Simulation summary

formula	symmetry	method	rigidity modulus [GPa]	E-modulus [GPa]	transverse contraction ratio	crystal density [g/cm³]	bulk modulus B [GPa]	AU
CoNd₂O₆Pt	P2₁/c, #14	r²SCAN+U	56.6	154	0.36	8.62	180	0.44
GaNi₃Te₂	P6₃/mmc, #194	r²SCAN+rVV10	29.4	75.2	0.28	7.68	45.3	2.3
Pr2MoB2O9	P-1	r2SCAN	41.0	106	0.30	4.99	84.2	1.2
AgBa₂N	R3m, #160	r²SCAN+rVV10	13.6	36.0	0.33	5.83	34.4	0.96